First-principles data

According to DFT-r2SCAN, Al2BaSi4 [I4/mmm] has an E_f of -0.2 eV/atom. At the DFT-r2SCAN level, Bi2Cs2Ga2O7 [P-3m1] shows an E_f of -1.7 eV/atom. According to r2SCAN+rVV10, lithium tetrafluoroaurate [I4/mcm] has an E_f of -1.8 eV/atom. According to vdW-DF3-opt2, PdSSe [P21/c] has an E_f of -0.3 eV/atom. According to DFT-r2SCAN, AsCo2LiO6 [C2/m] has an E_f of -1.5 eV/atom. At the DFT-r2SCAN level, lanthanum orthoantimonate [P2/c] shows an E_f of -2.5 eV/atom. At the DFT-r2SCAN level, Al2Be10C5N2 [P-3m1] shows an E_f of -0.5 eV/atom. According to DFT-r2SCAN, HgPd2S3 [P-3m1] has an E_f of -0.4 eV/atom. At the DFT-PBE level, LiHoS2 [R-3m] shows an E_f of -1.9 eV/atom. At the DFT-r2SCAN level, Ac2O6SrTh [P-3m1] shows an E_f of -3.6 eV/atom. According to r2SCAN+U, MnO3V [Cc] has an E_f of -2.3 eV/atom. According to DFT-r2SCAN, Ba3O12Th3Y2 [P-3m1] has an E_f of -3.6 eV/atom.